crystal	space group	theory	net spin moment [μB per atom]
Al₂Cd₃Si₃P₈	Pc	r²SCAN+rVV10	0.00
TiNi₂Te₂	Pnma	r²SCAN	0.00